silicon oxidation by aqueous H2SO5 in the cluster approximation (Si-Si bond of SiH2F-SiH3), +3 explicit H2O, [preassociated etchant] = 1 M, stepwise oxidation | ωB97M-V/C-PCM//B3LYP-D4 (remark: this method missed its lab check) | ΔG(separated reactants → reactant complex) at 25 °C 30.4 kJ/mol | Gibbs free energy of the first transition state (Si-O bond formation and H transfer) relative to the separated reactants at 25 °C 97.7 kJ/mol | G(adduct intermediate) − G(separated reactants) at 25 °C 83.0 kJ/mol | Gibbs free energy of TS2 (Si–O bond formation, Si–Si and O–O bond cleavage, 2 H transfers) relative to the separated reactants at 25 °C 103.6 kJ/mol | product-complex free energy at 25 °C, referenced to the free reactants -514.0 kJ/mol
monoclinic HfO2 (P21/c), W on Hf's site next to Y on Hf's site, charge +1, atom: W with 7 O at 1.86 to 2.22 Å, part of the defect | HSE06 ΔSCF on r2SCAN geometries (remark: such values missed their lab check, which had only other elements) | W 4f BE shift referenced to the tungsten-on-hafnium defect with charge +2 -0.28 eV
zircon-type hafnium silicate, Cl substitutional on O adjacent to an O vacancy, at the energy minimum of the migration path | DFT (r2SCAN) (remark: not checked against measurements) | lowest principal value of the force dipole tensor at defect charge q = +1, Fermi level at the top of the valence band (positive when it dilates the crystal) -2.5 eV | intermediate principal value of the elastic dipole tensor (positive = expansive) for charge state +1, Fermi level at the VBM 5.1 eV | highest elastic dipole principal value for the defect with charge +1, Fermi level at the top of the valence band (expansion positive) 22.7 eV
α-cristobalite SiO2(101) with 4.9 single silanols per nm², C atom (in C4H10GaO3; bonded to 2 H, O and C) of the adsorbed product of the step O-GaEt2* + O3 → O-GaEt(CH2CH2-OOOH)* (earlier: GaEt3 binds at O-H and loses Et as C2H6), coverage 0.61 per nm² | PBEsol ΔSCF on r2SCAN+rVV10 geometries (remark: not checked against measurements; the product may have lower forms) | BE(C 1s) − BE(C 1s of C bonded to 3 H and C in gaseous GaEt3) 1.26 eV
single Zr adatom supported on a MoTe2 monolayer sheet | r2SCAN+rVV10 (remark: this method missed its lab check on barriers) | hopping barrier along the easiest diffusion direction 0.435 eV
rutile germanium dioxide (P42/mnm), N substitutional on O adjacent to a N substitutional on O, charge +1, spin 1/2, about C1 symmetry, nucleus: Ge with 5 O at 1.84 to 1.93 Å and 1 N at 1.93 Å, 1.93 Å from the atom with the most spin | r2SCAN on HSE06 geometries (remark: this charge is never the stable one; the sign means little, as η is near 1) | ⁷³Ge quadrupolar coupling constant -26.8 MHz
surface reaction H2O_ads → OH_ads + H_ads on Mo(321) with 9.0 × 10¹⁴ cm⁻² of preadsorbed CO, periodic surface cell of 1.11 square nanometres | RPBE//rev-vdW-DF2 (remark: the layer rearranges into a higher form than its reference, and a lower one may exist; the layer has a lower arrangement that the search missed; the search may have missed a lower arrangement of the layer) | activation energy (Ea) relative to the adsorbed reactant state 1.11 eV
bixbyite In2O3 (Ia-3), Cr migration by the interstitial mechanism, path: the lowest for long-range travel, charge +3 | hybrid DFT (HSE06) (remark: depends on the cell's size; a rival form or path lies close; the supercell may bias an open shell's anisotropy; not checked against measurements) | lowest principal component of the activation elastic dipole tensor, transition state minus the orientation average of the ground state (positive if the crystal expands) -9.8 eV | intermediate principal value of the saddle-point elastic dipole tensor relative to the orientation-averaged ground state (positive = expansive) 11.8 eV | maximum eigenvalue of the elastic dipole difference P_saddle − ⟨Pgs⟩, with ⟨ ⟩ the average over orientations (positive = expansive) 15.8 eV
amorphous In-Ga-Zn oxide (In:Ga:Zn = 4:1:1), O atom (bonded to 3 In; 3.00 Å from the defect) at an O vacancy (charge +2; the missing O was bonded to 2 In and 1 Zn; nearest metals In at 2.3 Å, Zn at 2.4 Å, In at 2.6 Å, Zn at 2.9 Å and In at 3.1 Å) | DFT (r2SCAN) (remark: such values missed their lab check; a learned potential made the glass) | ¹⁷O quadrupolar coupling constant C_Q 6.34 MHz | asymmetry parameter η of the electric field gradient tensor 0.20
the transition state of the gas-phase protolysis PtF6 + HCOOH → Pt(HCOO)F5 + HF, triplet path | ωB97X-D3(BJ) | Pt-F distance (breaking bond) 2.60 angstrom | Pt-F Mayer bond order (breaking bond) 0.16 | H-O distance (breaking bond) 1.81 angstrom | H-O Mayer bond order (breaking bond) 0.03 | r_Pt–O (forming bond) 2.68 angstrom | forming-bond Pt-O Mayer BO 0.11
tungsten carbide (WC) (P-6m2), freestanding 0.71-nm-thick (0001)-oriented thin film, thickness 5 atomic layers, two W-terminated surfaces, plus an ordered top-side N adlayer, areal density 6.8 at./nm², T = 300 K, I ∥ [11-20] | PBEsol + non-self-consistent spin-orbit coupling on rescaled r2SCAN geometries (remark: not checked against measurements) | ballistic conductance divided by width (Gb/W) 5.91 G₀/nm | conductance per unit cross-section in the ballistic limit 0.648 ×10¹⁵ S/m² | area-normalized ballistic conductance relative to bulk 2.17 | CRTA conductivity divided by the bulk value at identical τ 1.96 | ballistic conductance ratio G/G_clean (same crystallographic direction) 0.968
boron nitride (BN) (F-43m), Co substitutional on B, total spin moment of 2 μB in the 0 charge state and 3 μB in the -1 charge state | hybrid DFT (HSE06) | (-1/0) CTL above the VBM 2.13 eV | (-1/0) CTL below the CBM 3.66 eV
cadmium telluride (CdTe), Mo substitutional on Cd, total spin moment of 3 μB in the +1 charge state and 4 μB in the 0 charge state | DD-r2SCAN (remark: such values missed their lab check) | Franck–Condon energy EFC in final charge state +1, from the ground-state geometry of initial charge state 0 0.32 eV | electron–phonon coupling strength (Huang–Rhys factor) in charge state +1, from the geometry of charge state 0 37 | accepting-mode phonon energy ħΩ for charge state +1, along the +1/0 configuration coordinate 8 meV | Franck–Condon energy EFC in final charge state 0, from the ground-state geometry of initial charge state +1 0.30 eV | electron–phonon coupling strength (Huang–Rhys factor) in charge state 0, from the geometry of charge state +1 35 | accepting-mode phonon energy ħΩ for charge state 0, along the +1/0 configuration coordinate 8 meV
anatase TiO2 (I41/amd), Y on Ti's site, charge 0, spin 1/2, about C2v symmetry, nucleus: O with 3 Ti at 1.91 to 2.00 Å, 2.67 Å from the atom with the most spin, mean of 4 alike | DD-PBE0 on HSE06 geometries (remark: a lower, rearranged state exists; the sign means little, as η is near 1) | ¹⁷O CQ 1.13 MHz
C-type lanthanum oxide, Pb substitutional on La, at the 8a Wyckoff position, CN = 6 (O), d_avg = 2.45 Å, Δμi = 0 for all exchanged species, referenced to the pure elements | hybrid DFT (HSE06) (remark: a hybrid suits this metal reservoir poorly; not checked against measurements) | defect formation enthalpy with the Fermi energy at midgap 6.71 eV | lowest-formation-energy charge state at midgap -1 e | formation energy in the +1 charge state with the Fermi level at the valence band maximum 5.13 eV | formation energy in the -1 charge state with the Fermi level at the valence band maximum 9.18 eV | formation energy in the -2 charge state with the Fermi level at the valence band maximum 13.72 eV | formation energy in the -3 charge state with the Fermi level at the valence band maximum 18.33 eV
SiH2I2 on the bare copper (100) surface, molecular adsorption, coverage 0.99 nm⁻² | rev-vdW-DF2 (remark: at best metastable, as a reacted form is lower in r2SCAN+rVV10) | shortest bond from adsorbate Si to surface Cu 2.30 angstrom
HZO (HfZrO4) (Pc), Al substitutional on Zr adjacent to the H interstitial, N↑ − N↓ equivalent to 1 μB at q = -1 and 0 μB at q = -2, higher-lying local minimum at q = -1 | hybrid DFT (HSE06) (remark: one charge is never the lowest (negative U); such barriers missed their lab check, and real ones can be far lower) | Eb,n (classical, CC diagram, q = -1 before capture) 0.06 eV | nonradiative electron capture barrier in the Marcus approximation, charge state -1 before capture 0.12 eV
CuInP2S6-type monolayer of CuAlP2Se6, with the ferroelectric distortion removed, cell fully relaxed | DFT-LDA (remark: not checked against measurements) | energy difference from the polar phase -42.58 meV per 10-atom cell
sapphire (alumina), Pt substitutional on Al, total spin moment of 1 μB in the +2 charge state and 0 μB in the +1 charge state | hybrid DFT (HSE06) (remark: such barriers missed their lab check, and real ones can be far lower) | ΔEb for hole capture, q = +1 (classical, from potential energy curves along the configuration coordinate) 0.18 eV
titanium diboride (TiB2) (P6/mmm), Rh interstitial | optB86b-vdW on r2SCAN geometries (remark: not checked against measurements; may not be converged with the cell's size; it pushes an atom of B off its site) | E_sol(Rh) vs. bulk Rh 9.51 eV
amorphous indium-zinc oxide (1:1 In:Zn), hydroxyl's H at interstitial H (charge -1; with two electrons trapped on metals) | LAK on r2SCAN geometries (remark: such values missed their lab check, which had only other elements; a learned potential made the glass; most sites may ionize in a larger cell; some sites aren't minima in HSE06; most sites include a lasting rearrangement of the glass; most sites are probably less stable than at charge +1) | mean ²H abs(C_Q), 7 sites whose O is bonded to 3 In 0.243 MHz | avg. absolute ²H QCC (C_Q, 3 sites, attached O bonded to 1 In + 2 Zn) 0.248 MHz | mean ²H abs(C_Q), 4 sites whose O is bonded to 3 Zn 0.232 MHz
bare W(110), surface W atom (bonded to 10 W, and to Cl of the adsorbate; level with the adsorbate-free surface's top heavy atom; one of 4 alike) beside the adsorbed product of the step WCl4* → WCl3* + Cl* (earlier: WCl5 dissociates at its bond to Cl), coverage 0.88 per nm² | RPBE ΔSCF on r2SCAN+rVV10 geometries (remark: its lab check passed, but had no case like this; the product may have lower forms) | W 4f7/2 BE (vs. EF, one-point calibration to experiment) 31.22 eV | W 4f7/2 binding energy shift relative to the substrate peak -0.17 eV
isolated Sb adatom on Ag(100) | r2SCAN+rVV10 | adatom–Ag bond length (shortest) at the most stable site 2.73 angstrom | height h at the preferred adsorption site, above the top atom of the clean surface 1.75 angstrom | Bader charge in the ground-state adsorption site 0.02 e | adatom local spin magnetic moment, magnitude, by Hirshfeld analysis at the energetically most favorable site 0.00 μB
orthorhombic (Pca2_1) Hf0.5Zr0.5O2(001) ferroelectric capacitor with O-terminated RuO2(100) electrodes at zero bias, 8 cation planes thick, ordered alloy, rutile RuO2 strained to fit the film, abrupt single-domain model, polarization counted from cubic fluorite, with 1 O added for each outermost cation at its top interface, polarized away from the top interface, at the interface that the polarization points toward | r2SCAN+rVV10 (remark: not checked against measurements; the film reconstructed here) | 2D density of Zr(film)···O(electrode) close contacts 6.3 per nm² | closest Zr(film)···O(electrode) contact 2.04 angstrom | average Zr(film)–O(electrode) bond length 2.22 angstrom | 2D density of Hf(film)···Ru(electrode) close contacts 6.3 per nm² | closest Hf(film)···Ru(electrode) contact 2.68 angstrom | average Hf(film)–Ru(electrode) bond length 3.22 angstrom
ruthenium segregated at the Rh(111)∥TiN(001) coincidence interface, 1 solute per 1.00 nm², 16:11 surface unit cell match, twist angle 4.3°, TiN strain 2.4% and -0.8% | RPBE (remark: the same calculation in r2SCAN missed its lab check; an idealized interface, with no sites tried inside the TiN) | Rice-Wang ΔW_sep per solute, solute retained on the cleaved TiN surface (< 0 embrittling) 2.83 eV
reaction Ir(C2H4)2(Cp)* → Ir(C2H4)(Cp)* + C2H4* on Ir(111) precovered with 5.0 O per nm², periodic surface cell of 1.61 square nanometres | harmonic transition-state theory on optB88-vdW//rev-vdW-DF2 (remark: the same calculation in rev-vdW-DF2 missed its lab check on clean surfaces' barriers; may be too fast, as any rise to the separated fragments isn't counted) | decadic logarithm of the forward rate coefficient in s⁻¹ at 200 °C 1.0 | decadic logarithm of the forward rate coefficient in s⁻¹ at 300 °C 3.4 | decadic logarithm of the forward rate coefficient in s⁻¹ at 400 °C 5.1
isolated Pt adatom at the A-type step (square microfacet) of Zn(0001) | r2SCAN+rVV10 (remark: the adatom is metastable, as it's lower once it enters or rearranges the surface) | distance to the closest Zn atom at the foot of the step 2.47 angstrom | Bader charge at the step's foot -0.84 e | Hirshfeld spin moment, absolute value, at the step's foot 0.00 μB
amorphous indium-zinc oxide (2:1 In:Zn), Zn atom (bonded to 5 O at 1.95 to 2.36 Å), quenched, defect-free, sample ID 5 | r2SCAN with semicore states (remark: such values missed their lab check; a learned potential made the glass) | ⁶⁷Zn NMR quadrupolar coupling parameter C_Q -16.6 MHz
interstitial H near the interface of amorphous Al2O3 on amorphous SiO2, 4.3 Å into the amorphous SiO2 from interface 2, bonded to 1 O at charge +1, bonded to 1 Si at charge -1 | hybrid DFT (HSE06) (remark: one site in one model; its rebonding leaves an atom further out short of a bond; the H stays a proton, with its electrons on the stack's own atoms) | total spin magnetic moment (q = 0) 1 μB | H–O bond length, the shortest bond of the H atom, in charge state 0 0.962 angstrom | IAO partial charge on H (charge state 0) 0.41 e | largest atomic Hirshfeld spin population, on Si, charge state 0 0.60 μB
indium phosphide (InP), Be substitutional on In adjacent to a P antisite on the In site, charge +1, Cs symmetry, local vibrational mode: the 14th highest of 14 found about its light atoms, in a phonon gap | DFT (r2SCAN) (remark: its lab check passed, but had no case like this; further local modes may be missing; the cell may be too small) | harmonic frequency 189 cm^-1
vanadium carbide (VC) (Fm-3m), bound O–vacancy pair, with the vacancy on the C site, | DFT (r2SCAN) (remark: not checked against measurements; run without spin, though r2SCAN would give the crystal moments) | log10 of the vacancy concentration per host atom required to trap 50% of the O at 100 °C -40.9 | log10 of the vacancy concentration per host atom required to trap 50% of the O at 400 °C -22.4 | log10 of the vacancy concentration per host atom required to trap 50% of the O at 800 °C -13.8
amorphous phase of In-Ga-Zn-O with 2:1:3 cation stoichiometry, O atom (bonded to 3 In and 1 Zn; 3.56 Å from the defect) at an O vacancy holding one H (charge +1; as H on metal; the missing O was bonded to 2 In and 2 Zn; nearest metals Zn at 2.0 Å, In at 2.3 Å, In at 2.3 Å, Zn at 3.0 Å and Zn at 3.1 Å) | DFT (r2SCAN) (remark: not checked against measurements; a learned potential made the glass; without the cell's charged background, about 0.2 eV higher per unit of positive charge; with the core hole its sign may differ) | initial-state contribution to the O 1s binding energy shift from the average over O atoms in the defect-free film 0.01 eV | O 1s BE shift (initial state only, same atom, defective minus pristine) 0.05 eV